Calculated properties

formula, system, theory, remark, C_Q(¹⁷O) [MHz], quadrupolar asymmetry parameter ηQ
underdense amorphous InGaZnO4 of density 5.53 g/cm³, "O atom (bonded to 2 In and 2 Zn; 3.95 Å from the defect) at interstitial H (charge -1; as a hydroxyl; nearest metals Zn at 2.4 Å, Zn at 2.5 Å, Zn at 2.6 Å, In at 3.3 Å and Ga at 3.4 Å)", r²SCAN, "such values missed their lab check; a learned potential made the glass; it may ionize in a larger cell; metals trap two of the electrons, and in HSE06 such forms are almost never as stable as charge +1; includes a lasting rearrangement of the glass", 1.84, 0.48